formula & space group & case & method & remark & surface energy γ [J/m²] & experimental value \\
\hline
(100)-oriented orthorhombic platinum silicide surface & - & 11.2 Å film & optB88-vdW & doubtful: it includes the strain energy of another functional's geometry & 1.58 & - \\
YNbO$_4$ (yttrium niobate) & P2/c, #13 & (001) surface plane, 5.3 Å film & SevenNet-l3i5 (machine-learned potential) & - & 0.74 & - \\
HfWO4 & Cmmm & (010) surface, 7.0 Å film & DFT-r2SCAN & doubtful: it includes the strain energy of another functional's geometry & 0.97 & - \\
stishovite (silicon dioxide) & P4$_2$/mnm, #136 & (100) surface plane, 10.6 Å film & optB88-vdW & - & 1.61 & SiO2 (phase not stated): mean surface energy = 0.287 J/m² (surface free energy in vacuo) \\
Ge2Sb2Te5 & Cm & (010) surface, 9.0 Å film & optB88-vdW & doubtful: it includes the strain energy of another functional's geometry & 0.35 & - \\
(110)-oriented CsCl-type ruthenium aluminide surface & - & 16.8 Å film & DFT (LDA) & doubtful: it includes the strain energy of another functional's geometry & 2.68 & - \\
(110)-oriented α-HAlO$_2$ surface & - & 4.1 Å film & MACE-MPA-0 (machine-learned potential) & - & 1.12 & HAlO2 (boehmite, Cmcm): mean surface energy = 0.5 J/m² (surface enthalpy) \\
rock-salt CsCl & Fm-3m & (001) surface, 14.2 Å film & DFT-PBE & - & 0.09 & - \\
orthorhombic ZnGeN2 & Pna21 & (100) surface, 5.4 Å film & DFT-PBE & doubtful: it includes the strain energy of another functional's geometry & 1.65 & - \\
(11-20)-oriented ordered In$_{0.5}$Al$_{0.5}$P$_{0.5}$As$_{0.5}$ surface & R3m, #160 & 8.1 Å film & PBE+rVV10L & doubtful: it includes the strain energy of another functional's geometry & 0.65 & - \\
CsPbBr$_3$ (cesium lead tribromide) & I4/mcm, #140 & (100) surface plane, 16.2 Å film & DFT-PBEsol & - & 0.13 & - \\
karrooite (magnesium dititanate) & Cmcm, #63 & (001) surface plane, 15.2 Å film & vdW-DF2 & doubtful: it includes the strain energy of another functional's geometry & 1.17 & - \\
RhPt & R-3m & (10-10) surface, 6.3 Å film & DFT-PBE & doubtful: it includes the strain energy of another functional's geometry & 1.94 & - \\
PtNiSi2 & Pmc21 & (110) surface, 9.0 Å film & SevenNet-0 (machine-learned potential) & - & 0.85 & - \\
(101)-oriented PtCuAl$_4$ surface & P4/mmm, #123 & 13.4 Å film & DFT-PBEsol & - & 1.35 & - \\
(010)-oriented ZrMoP$_2$ surface & Imm2, #44 & 5.1 Å film & DFT-PBEsol & - & 2.48 & - \\
Mo & Im-3m & (110) surface, 4.4 Å film & DFT-PBE & - & 2.71 & Mo (Im-3m): mean surface energy = 1.96 J/m² (at melting point) \\
(010)-oriented AlAsN$_2$O surface & Cc, #9 & 11.6 Å film & DFT-PBEsol & - & 1.55 & - \\
(100)-oriented PtAu$_5$ surface & C2/m, #12 & 7.1 Å film & EAM (force field) & - & 0.33 & - \\
(100)-oriented ordered W$_{0.5}$Mo$_{0.5}$ surface & Cmmm, #65 & 11.1 Å film & DFT-PBEsol & doubtful: it includes the strain energy of another functional's geometry & 4.02 & - \\
(11-20)-oriented WC-type niobium mononitride surface & - & 10.3 Å film & DFT-r2SCAN & - & 3.19 & - \\
TiSi3C4 & P3m1 & (11-20) surface, 4.7 Å film & DFT-r2SCAN & - & 2.61 & - \\
(010)-oriented ordered HgS$_{0.5}$Se$_{0.5}$ surface & Cm, #8 & 10.6 Å film & PET-OMAD-S (machine-learned potential) & - & 0.16 & - \\
(010)-oriented ordered In$_{0.5}$Ga$_{0.5}$Sb surface & Cm, #8 & 11.3 Å film & DFT-PBEsol & - & 0.38 & - \\
(110)-oriented ordered PbS$_{0.5}$Se$_{0.5}$ surface & P4/mmm, #123 & 8.9 Å film & DFT (LDA) & - & 0.38 & - \\
(001)-oriented bcc elemental mercury surface & - & 7.6 Å film & r2SCAN+D3(BJ) & doubtful: it includes the strain energy of another functional's geometry & 0.42 & - \\
HfGeO$_4$ (hafnium germanate) & Cmmm, #65 & (100) surface plane, 6.6 Å film & optB86b-vdW & doubtful: it includes the strain energy of another functional's geometry & 1.01 & - \\
(11-20)-oriented rhombohedral aluminium carbide surface & - & 5.0 Å film & PET-OMAD-S (machine-learned potential) & - & 2.07 & - \\
SiC (silicon carbide) & P3m1, #156 & (11-20) surface plane, 7.7 Å film & Tersoff (force field) & - & 2.33 & SiC (hexagonal, P63mc): mean surface energy = 3 J/m² \\
(100)-oriented β-gallium(III) oxide surface & C2/m, #12 & 17.9 Å film & WC & doubtful: it includes the strain energy of another functional's geometry & 0.69 & - \\
BeNi & Pm-3m & (110) surface, 7.3 Å film & SevenNet-l3i5 (machine-learned potential) & - & 2.23 & - \\
LiAsSe2 & Cc & (010) surface, 5.4 Å film & r2SCAN+D3(BJ) & doubtful: it includes the strain energy of another functional's geometry & 0.25 & - \\